Within HSE, an O vacancy near the interface of amorphous HfO2 on amorphous Al2O3 (1.9 Å into the amorphous Al2O3 from interface 1, at a site bonded to 3 Al) (remark: one site in one model; shallow levels aren't counted; a lower structure may be missing) is found to have a stable charge with the Fermi level at the VBM of amorphous HfO2 of 2 e and a stable charge with the Fermi level at the CBM of amorphous HfO2 of 0.00 e.